## SnCaHf2O6 (space group Amm2)
GGA-PBE results
formation enthalpy: -2.8 eV per atom

## ordered PbS0.5Se0.25Te0.25 (space group #6)
DFT-LDA results
remark: doubtful: it includes the strain energy of another functional's geometry
formation enthalpy: -0.5 eV per atom

## ordered PtS0.75Se1.25 (space group #156)
MS2 results
remark: doubtful: it includes the strain energy of another functional's geometry
formation enthalpy: -0.3 eV per atom

## NaInSTe (space group #25)
DFT-LDA results
remark: doubtful: it includes the strain energy of another functional's geometry
formation enthalpy: -0.6 eV per atom

## FePtNi6 (space group #123)
r²SCAN results
remark: doubtful: it includes the strain energy of another functional's geometry
formation enthalpy: -0.1 eV per atom

## W2TiSi3 (space group #8)
r²SCAN results
formation enthalpy: -0.3 eV per atom

## ordered Ga0.5Sc0.5N (space group #115)
DFT-LDA results
remark: doubtful: it includes the strain energy of another functional's geometry
formation enthalpy: -1.3 eV per atom

## ordered Sn0.5Ge0.5S (space group #8)
DFT-LDA results
formation enthalpy: -0.4 eV per atom